Simulation summary

crystal  space group  case  functional  optical constant n of the film at a wavelength of 405 nm  imaginary part of the film's refractive index at 405 nm
cubic Ta₂Os₃IrZn₂  Pn3̄m  gap: HSE06, wavelength: 405, period: 100, width: 30, height: 150  r²SCAN, with independent particles  4.81  3.21